DFT results

Calculations on the (11-23) face of rhombohedral Mn2Fe5Al in R-3m, no. 166 with r2SCAN (remark: perhaps lowered by a distortion) yield a γ_surf of 2.0 J/m². With r2SCAN, we obtain for Ti6BN3 in P21/m (remark: the magnetic order is undecided) a highest magnetic moment on any atom of 0.08 μ_B, a volume magnetization μ0M of 0.03 T, a magnitude of the spin polarisation P at the Fermi energy of 5 % and a magnetic energy difference ΔE = E_other − EFM (lowest-energy other order) of 0.0 meV per magnetic atom. With r2SCAN, we obtain for a neutral O monovacancy in rhombohedral Na2GeTeO6 in R3, no. 146 (oxygen chemical potential at its upper limit) a formation energy of 2.8 eV. With HSE06, we obtain for NaGeTaO5 in C2/c a calculated Eg (direct) of 5.13 eV and a calculated band gap in the presence of spin-orbit coupling of 5.11 eV.